First-principles data

Formula & Space group & System & Method & Remark & Result \\
\hline
fluorite-type NiSi$_{2}$ & - & point defect Sn$_{Ni}$ & RPBE & not checked against measurements & relaxation volume 28.1 Å3; slope of the defect formation energy versus biaxial strain in the (001) plane (tensile positive) -141 meV/%; strain derivative of the defect formation energy under uniaxial tension along [100] -41 meV/% \\
bcc W & - & point defect Ni$_{W}$ & r2SCAN meta-GGA & the same calculation in PBEsol missed its lab check & relaxation volume -4.0 Å3; slope of the defect formation energy versus biaxial strain in the (110) plane (tensile positive) 96 meV/%; strain derivative of the defect formation energy under uniaxial tension along [100] 38 meV/% \\
zinc blende AlAs & F$\bar{4}$3m, No. 216 & point defect Co$_{Al}$, most stable geometry for each charge state & HSE06 hybrid DFT & not checked against measurements & defect relaxation volume in charge state -1 at E$_{F}$ = E$_{VBM}$ -0.2 Å3; relaxation volume in charge state -1 with the Fermi level at the conduction band minimum 3.2 Å3; ∂E^f/∂ε$_{biax}$, (001) plane, tensile ε > 0, q = -1, E$_{F}$ = VBM 1 meV/%; formation energy change per unit tensile strain under [110] uniaxial stress, q = -1, E$_{F}$ at the valence band maximum 1 meV/% \\
w-AlN & - & nearest-neighbor C$_{N}$–O$_{N}$ pair, most stable geometry for each charge state & HSE06 hybrid DFT & not checked against measurements & defect relaxation volume in charge state +1 at E$_{F}$ = E$_{VBM}$ 3.0 Å3; relaxation volume in charge state +1 with the Fermi level at the conduction band minimum 10.0 Å3; ∂E^f/∂ε$_{biax}$, (001) plane, tensile ε > 0, q = +1, E$_{F}$ = VBM -20 meV/%; strain derivative of the defect formation energy for uniaxial stress along [100] (tensile strain positive), charge state +1, E$_{F}$ at the VBM, minimum over defect orientations -13 meV/%; formation energy change per unit tensile strain under [100] uniaxial stress, highest value over orientations, q = +1, E$_{F}$ at the valence band maximum 0 meV/% \\
hexagonal GaN & - & point defect Fe$_{Ga}$, most stable geometry for each charge state & HSEsol & not checked against measurements & defect relaxation volume in charge state -1 at E$_{F}$ = E$_{VBM}$ 2.8 Å3; relaxation volume in charge state -1 with the Fermi level at the conduction band minimum -3.0 Å3; ∂E^f/∂ε$_{biax}$, (001) plane, tensile ε > 0, q = -1, E$_{F}$ = VBM -31 meV/%; strain derivative of the defect formation energy for uniaxial stress along [100] (tensile strain positive), charge state -1, E$_{F}$ at the VBM, minimum over defect orientations -15 meV/%; formation energy change per unit tensile strain under [100] uniaxial stress, highest value over orientations, q = -1, E$_{F}$ at the valence band maximum -2 meV/% \\
theta-Al2O3 & C2/m & interstitial H next to interstitial H, in its lowest form at each charge & HSE06 hybrid DFT & the pair may not be bound; not checked against measurements & defect relaxation volume in charge state -2 at E$_{F}$ = E$_{VBM}$ 10.8 Å3; relaxation volume in charge state -2 with the Fermi level at the conduction band minimum -3.8 Å3; ∂E^f/∂ε$_{biax}$, (001) plane, tensile ε > 0, q = -2, E$_{F}$ = VBM -102 meV/%; formation energy change per unit tensile strain under [100] uniaxial stress, q = -2, E$_{F}$ at the valence band maximum -70 meV/% \\
β-SiC & - & point defect N$_{i}$, at the lowest point of the migration energy curve & HSE06 hybrid DFT & a rival form or path lies close; not checked against measurements & relaxation volume in charge state 0 11.4 Å3 \\
wurtzite BeO & P63mc & interstitial H, in the lowest form on its migration path & HSE06 hybrid DFT & not checked against measurements & defect relaxation volume in charge state -1 at E$_{F}$ = E$_{VBM}$ 6.6 Å3; relaxation volume in charge state -1 with the Fermi level at the conduction band minimum -1.4 Å3 \\
α-Co & - & nearest-neighbor Ru$_{Co}$–v$_{Co}$ pair, at the lowest point of the migration energy curve & RPBE & a rival form or path lies close; this method missed its lab check & relaxation volume 0.8 Å3 \\
monoclinic HfO$_{2}$ & - & point defect Os$_{Hf}$, most stable geometry for each charge state & r2SCAN meta-GGA & not checked against measurements & defect relaxation volume in charge state -1 at E$_{F}$ = E$_{VBM}$ 1.8 Å3; relaxation volume in charge state -1 with the Fermi level at the conduction band minimum 0.9 Å3 \\
diamond cubic Si & Fd-3m & interstitial C, in its lowest form at each charge & HSE06 hybrid DFT & - & defect relaxation volume in charge state +1 at E$_{F}$ = E$_{VBM}$ 9.4 Å3; relaxation volume in charge state +1 with the Fermi level at the conduction band minimum 6.6 Å3; lowest (most negative or least positive) strain derivative of the formation energy among defect orientations, (001) biaxial tension, charge state +1, Fermi level at the valence band maximum -150 meV/%; max. slope of formation energy vs. (001) biaxial tensile strain across orientational variants of the defect, q = +1, E$_{F}$ = VBM 82 meV/%; strain derivative of the defect formation energy for uniaxial stress along [110] (tensile strain positive), charge state +1, E$_{F}$ at the VBM, minimum over defect orientations -70 meV/%; formation energy change per unit tensile strain under [110] uniaxial stress, highest value over orientations, q = +1, E$_{F}$ at the valence band maximum 92 meV/% \\
HfZrO$_{4}$ & Pc, No. 7 & nearest-neighbor v$_{O}$–H$_{i}$ pair, ordered alloy, ground-state structure in each charge state & DD-r2SCAN & not checked against measurements & defect relaxation volume in charge state -1 at E$_{F}$ = E$_{VBM}$ 0.9 Å3; relaxation volume in charge state -1 with the Fermi level at the conduction band minimum -1.3 Å3; ∂E^f/∂ε$_{biax}$, (001) plane, tensile ε > 0, q = -1, E$_{F}$ = VBM -56 meV/%; formation energy change per unit tensile strain under [100] uniaxial stress, q = -1, E$_{F}$ at the valence band maximum 7 meV/% \\
β-Ga2O3 & C2/m & F on O's site next to a vacancy of Ga, in its lowest form at each charge & r2SCAN meta-GGA & not checked against measurements & relaxation volume in charge state 0 -2.0 Å3 \\
Ru$_{2}$Al$_{3}$ & I4/mmm, No. 139 & O bound to the Ru vacancy, O coordinated by 5 Al & r2SCAN meta-GGA & rough, from a coarse k-mesh & relaxation volume 0.7 Å3 \\
cubic GaP & - & nearest-neighbor v$_{Ga}$–v$_{P}$ pair, most stable geometry for each charge state & r2SCAN meta-GGA & not checked against measurements & defect relaxation volume in charge state +1 at E$_{F}$ = E$_{VBM}$ 3.7 Å3; relaxation volume in charge state +1 with the Fermi level at the conduction band minimum 0.6 Å3; lowest (most negative or least positive) strain derivative of the formation energy among defect orientations, (001) biaxial tension, charge state +1, Fermi level at the valence band maximum -61 meV/%; max. slope of formation energy vs. (001) biaxial tensile strain across orientational variants of the defect, q = +1, E$_{F}$ = VBM -4 meV/%; strain derivative of the defect formation energy for uniaxial stress along [110] (tensile strain positive), charge state +1, E$_{F}$ at the VBM, minimum over defect orientations -55 meV/%; formation energy change per unit tensile strain under [110] uniaxial stress, highest value over orientations, q = +1, E$_{F}$ at the valence band maximum 6 meV/% \\
zinc blende SiGe & F$\bar{4}$3m, No. 216 & point defect C$_{Si}$, ordered alloy, ground-state structure in each charge state & r2SCAN meta-GGA & the same atoms are lower as another defect; not checked against measurements & relaxation volume in charge state 0 -22.1 Å3; slope of the defect formation energy versus biaxial strain in the (001) plane (tensile positive) for charge state 0 151 meV/%; slope of defect formation energy vs. axial tensile strain, uniaxial stress in the [110] direction, q = 0 73 meV/% \\
α-quartz SiO$_{2}$ & P3$_{2}$21, No. 154 & point defect H$_{i}$, most stable geometry for each charge state & r2SCAN meta-GGA & not checked against measurements & defect relaxation volume in charge state +1 at E$_{F}$ = E$_{VBM}$ -1.1 Å3; relaxation volume in charge state +1 with the Fermi level at the conduction band minimum 13.9 Å3; ∂E^f/∂ε$_{biax}$, (001) plane, tensile ε > 0, q = +1, E$_{F}$ = VBM 11 meV/%; strain derivative of the defect formation energy for uniaxial stress along [100] (tensile strain positive), charge state +1, E$_{F}$ at the VBM, minimum over defect orientations -8 meV/%; formation energy change per unit tensile strain under [100] uniaxial stress, highest value over orientations, q = +1, E$_{F}$ at the valence band maximum 11 meV/% \\
bixbyite In2O3 & Ia-3 & Fe on In's site, in its lowest form at each charge & r2SCAN meta-GGA & not checked against measurements & defect relaxation volume in charge state +1 at E$_{F}$ = E$_{VBM}$ -7.8 Å3; relaxation volume in charge state +1 with the Fermi level at the conduction band minimum -2.4 Å3 \\
MnP-type NiSi & - & point defect C$_{i}$, at the lowest point of the migration energy curve & RPBE & a rival form or path lies close; not checked against measurements & relaxation volume 9.5 Å3 \\
β-Si3N4 & P63/m & Si on N's site next to a vacancy of N, in its lowest form at each charge & r2SCAN meta-GGA & not checked against measurements & defect relaxation volume in charge state +1 at E$_{F}$ = E$_{VBM}$ 10.6 Å3; relaxation volume in charge state +1 with the Fermi level at the conduction band minimum 12.9 Å3 \\
MgO & Fm-3m & Li on Mg's site next to a vacancy of Mg, in its lowest form at each charge & DD-r2SCAN & not checked against measurements & defect relaxation volume in charge state -1 at E$_{F}$ = E$_{VBM}$ 2.6 Å3; relaxation volume in charge state -1 with the Fermi level at the conduction band minimum -7.8 Å3 \\
TiN & Fm$\bar{3}$m, No. 225 & I bound to the Ti vacancy, 6 N and 4 Ti around the iodine atom & r2SCAN meta-GGA & rough, from a coarse k-mesh & relaxation volume 16.6 Å3 \\
diamond (C) & - & nearest-neighbor N$_{C}$–v$_{C}$ pair, most stable geometry for each charge state & DD-r2SCAN & - & defect relaxation volume in charge state -1 at E$_{F}$ = E$_{VBM}$ -0.1 Å3; relaxation volume in charge state -1 with the Fermi level at the conduction band minimum -0.9 Å3; ∂E^f/∂ε$_{biax}$, (001) plane, tensile ε > 0, q = -1, E$_{F}$ = VBM 3 meV/%; strain derivative of the defect formation energy for uniaxial stress along [110] (tensile strain positive), charge state -1, E$_{F}$ at the VBM, minimum over defect orientations -42 meV/%; formation energy change per unit tensile strain under [110] uniaxial stress, highest value over orientations, q = -1, E$_{F}$ at the valence band maximum 45 meV/% \\
zinc blende BN & - & point defect Fe$_{B}$, most stable geometry for each charge state & DD-r2SCAN & not checked against measurements & defect relaxation volume in charge state +1 at E$_{F}$ = E$_{VBM}$ 7.5 Å3; relaxation volume in charge state +1 with the Fermi level at the conduction band minimum 8.1 Å3; ∂E^f/∂ε$_{biax}$, (001) plane, tensile ε > 0, q = +1, E$_{F}$ = VBM -301 meV/%; formation energy change per unit tensile strain under [110] uniaxial stress, q = +1, E$_{F}$ at the valence band maximum -152 meV/% \\